{"formula": "ZnPb2TeO6", "sg": "Fm-3m, #225", "xc": "r2SCAN meta-GGA", "high-frequency dielectric constant ε∞": 5.50, "lowest optical phonon frequency ω_opt(Γ) [1/cm]": -128, "ω_max(Γ) with LO–TO splitting [1/cm]": 743}
{"formula": "Tl2Na3Te", "sg": "P-3m1, #164", "xc": "GGA-PBE", "magnetization M [μB/atom]": 0.0}